[r2SCAN meta-GGA] AlGaAs2 (space group P-4m2, no. 115), sheared by +5.4% between the [100] and [001] axes (remark: doubtful): electron effective mass = 0.19 mₑ
[DFT (PBEsol)] Sc4N2Te3 (space group Pnma), +1.5% uniaxial strain along [100]: energy relative to the unstrained structure = 1.224 meV atom⁻¹, uniaxial tensile stress (negative in compression) = 1.196 GPa